First-principles data

crystal; space group; theory; total magnetic moment per atom [μB per atom]
TaW6Pt; No. 129; r2SCAN; 0.00
ordered ZnTe0.25Se0.75; No. 156; r2SCAN+rVV10; 0.00